Compound	System	Method	Remark	Dissociation energy at 0 K [eV]
gas-phase dissociation ScCl2(OEt) → ScCl2 + OEt	-	PBE0-D3(BJ)//ωB97X-D3(BJ)	not checked against measurements; a structure keeps a stray imaginary mode	4.96
removal of one chlorine atom from an isolated MoOCl₃ molecule to leave MoOCl₂	-	PBE0-D3(BJ)//ωB97X-D3(BJ)	not checked against measurements	3.34
the gas-phase dissociation SiFI3 → SiI3 + F	-	ωB97M-V//ωB97X-D3(BJ)	not checked against measurements	6.18
gas-phase dissociation AsCl2(OtBu) → AsCl(OtBu) + Cl	-	B2GP-PLYP-D3(BJ)//ωB97X-D3(BJ)	not checked against measurements	3.27
gas-phase dissociation GaMe(OAc) → GaMe + OAc	-	PBE0-D3(BJ)//ωB97X-D3(BJ)	not checked against measurements	3.00
gas-phase dissociation Ni(CO)3(CNMe) → Ni(CO)3 + CNMe	CNMe: methyl isocyanide	PBE0-D3(BJ)//ωB97X-D3(BJ)	not checked against measurements	1.27
removal of one oxygen atom from an isolated InOBr molecule to leave InBr	-	B2GP-PLYP-D3(BJ)//ωB97X-D3(BJ)	not checked against measurements	2.24
V(OH)₃ → V(OH)₂ + OH (gas phase)	-	B2GP-PLYP-D3(BJ)//ωB97X-D3(BJ)	not checked against measurements	3.85
removal of one oxygen atom from an isolated ReO₂Br molecule to leave ReOBr	-	B2GP-PLYP-D3(BJ)//ωB97X-D3(BJ)	not checked against measurements	7.05
removal of one chlorine atom from an isolated BCl₂(AsH₃) molecule to leave BCl(AsH₃)	-	ωB97M-V//ωB97X-D3(BJ)	not checked against measurements; a ligand is only loosely held, with no true bond	3.73
the gas-phase dissociation Fe(acac)2 → Fe(acac) + acac	acac: acetylacetonato	ωB97M-V//ωB97X-D3(BJ)	not checked against measurements; a ground state's spin is unsure	4.91
removal of one fluorine atom from an isolated TaF(NH₂) molecule to leave Ta(NH₂)	-	PBE0-D3(BJ)//ωB97X-D3(BJ)	not checked against measurements; a ground state's spin is unsure	6.44
gas-phase dissociation TaCl3(NEtMe) → TaCl2(NEtMe) + Cl	-	r²SCAN-D4//ωB97X-D3(BJ)	not checked against measurements; a ground state's spin is unsure	4.72
gas-phase dissociation MoCp(OH) → MoCp + OH	-	CCSD(T)//ωB97X-D3(BJ)	not checked against measurements; some of this molecule's thresholds have a large triples correction	5.48
RhCl(CO)₃ → RhCl(CO)₂ + CO (gas phase)	-	B2GP-PLYP-D3(BJ)//ωB97X-D3(BJ)	not checked against measurements	1.40
the gas-phase dissociation Ru(allyl)Cl(CO) → Ru(allyl)(CO) + Cl	-	r²SCAN-D4//ωB97X-D3(BJ)	not checked against measurements	4.17
removal of one fluorine atom from an isolated CF₃CH₂CHF₂ molecule to leave CHF₂CH₂CF₂	parent molecule: 1,1,1,3,3-pentafluoropropane	PBE0-D3(BJ)//ωB97X-D3(BJ)	not checked against measurements	5.22
CrO₂(OH) → CrO₂ + OH (gas phase)	-	B2GP-PLYP-D3(BJ)//ωB97X-D3(BJ)	not checked against measurements; the double hybrid and the other functionals disagree; spin-contaminated	2.68
removal of one fluorine atom from an isolated TiF₄(C₂H₄) molecule to leave TiF₃(C₂H₄)	-	ωB97M-V//ωB97X-D3(BJ)	not checked against measurements	5.15
the gas-phase dissociation LaI3 → LaI2 + I	-	r²SCAN-D4//ωB97X-D3(BJ)	not checked against measurements	3.86
removal of one hydrogen atom from an isolated TeH(CF₃) molecule to leave Te(CF₃)	-	PBE0-D3(BJ)//ωB97X-D3(BJ)	not checked against measurements	2.68
removal of one hydrogen atom from an isolated Ge(O)H molecule to leave GeO	-	ωB97M-V//ωB97X-D3(BJ)	not checked against measurements	0.61
gas-phase dissociation acnac → CH3C(O)CHC(CH3)NCH2 + H	parent molecule: the neutral radical of the 4-methylamino-3-penten-2-onato ligand	PBE0-D3(BJ)//ωB97X-D3(BJ)	not checked against measurements	2.03
gas-phase dissociation Ti(tBu)Cl3 → TiCl3 + tBu	-	r²SCAN-D4//ωB97X-D3(BJ)	not checked against measurements	1.98